Within r²SCAN, Fe2Rh5Ir2 (space group P-1) is found to have an average QTAIM atomic volume of Fe of 9.8 Å3, an average QTAIM atomic volume of Rh of 14.1 Å3 and an average QTAIM atomic volume of Ir of 16.0 Å3.

Within r²SCAN, Nb3Ni2 (space group I4/mmm) is found to have an average QTAIM atomic volume of Nb of 16.0 Å3 and an average QTAIM atomic volume of Ni of 13.8 Å3.

Within r2SCAN+rVV10, Np2H2Br3Cl (space group P3m1) is found to have a first-neighbor distance r(Np–H) of 2.28 angstrom, a first-neighbor distance r(Np–Cl) of 2.87 angstrom, a first-neighbor distance r(H–Br) of 2.98 angstrom and a first-neighbor distance r(Np–Br) of 3.00 angstrom.

Within r2SCAN+rVV10, Zn2GeTe4 (space group I-42m) is found to have a basal-plane hole effective mass of 0.58 m0 and an effective hole mass along the crystallographic c axis of 0.57 m0.